When the (001) surface of Ta10W (C2/m, no. 12) (6.2 Å film) is calculated with BEEF-vdW (remark: doubtful: it includes the strain energy of another functional's geometry), the specific surface energy is 2.98 J m-2. When the (100) surface of HfCu2Si2 (I4/mmm) (5.5 Å film) is calculated with PET-MAD-S 1.6 (machine-learned potential), the specific surface energy is 1.90 J m-2. We ran SevenNet-0 (machine-learned potential) on the (11-20) surface of Ca2CuMg2 (R-3m, no. 166) (10.4 Å film) and found that its specific surface energy is 0.41 J m-2. When the (110) surface of perite (BiClO2Pb) (20.4 Å film) is calculated with WC (remark: doubtful: it includes the strain energy of another functional's geometry), the specific surface energy is 0.40 J m-2.